Computed values

[HSE06-D3(BJ)//r2SCAN+rVV10] adsorbate-free Ge-terminated Si(001) surface with 2×1 periodicity, neutral Ge atom on Si's site, periodic surface cell, 2.36 nm² (remark: r2SCAN+rVV10 missed its lab check): E_seg(9→2), negative = favourable = -0.06 eV, ΔE_seg (L9 → L3, trough site between dimer rows), <0 favourable = -0.03 eV, E(layer 3, under a dimer row) − E(layer 9) = 0.03 eV, segregation energy from the ninth to the fourth atomic layer (between the dimer rows), negative if favourable = -0.03 eV, energy change on moving the atom from the ninth to the fourth layer, beneath a dimer row = 0.02 eV, E_seg, 9th → 6th layer (negative if favorable) = 0.00 eV